When the reaction O-H* + HfI4 → O-HfI3* + HI at a full inhibitor layer of (dimethylamino)trimethylsilane (bound by SiMe3(NMe2) + H* → SiC3H9* + C2H7N; 2.5 per nm²), less one molecule per cell, on amorphous HfO$_{2}$ with 6.7 OH per 100 Å² of surface (1.19 nm² cell) is calculated with r2SCAN+rVV10 (remark: one patch of a glass that a learned potential made), the reacting H···I separation at the transition state is 1.78 angstrom, the reacting Hf···O separation at the transition state is 1.93 angstrom, the reacting O···H separation at the transition state is 1.44 angstrom and the reacting Hf···I separation at the transition state is 4.52 angstrom.